r²SCAN ΔSCF on r²SCAN+rVV10 geometries predicts that a surface Si atom (bonded to 3 Si, and to Si of the adsorbate; 1.5 Å below the adsorbate-free surface's top heavy atom) beside reacted Si2H6 (split into SiH3 (on Si) and H4OSi (with OH from the slab, with no bond to the surface)) on OH/H-terminated Si(100)-(2×1) (one of each per dimer, all OH on the same side of the dimer row) (areal coverage of 0.85 per square nanometer) (remark: its lab check passed, but had no case like this; other products may be lower) has a Si 2p3/2 binding energy (referenced to the vacuum level of the adsorbate-free surface, calibrated to one measured line) of 103.71 eV, a Si 2p3/2 binding energy shift relative to the substrate peak of 0.14 eV, an initial-state term of ΔE_B(Si 2p3/2) relative to the substrate line of 0.01 eV and a ΔBE_final(Si 2p3/2) vs. substrate peak of 0.13 eV.